| Compound | Space group | Theory | Energy of mixing from Cs2LiVO4 and Cs2AgVO4 in the Cmc21 structure [meV/atom] |
|---|---|---|---|
| Cs4LiAgV2O8 | Cm | DFT-PBEsol | 4.352 |